Computed values

When SnGeSi4O12 (C2) (+2% biaxial strain in the (001) plane) is calculated with revPBE+D3 (remark: doubtful), the hole effective mass (harmonic mean over directions) is 3.247 m₀.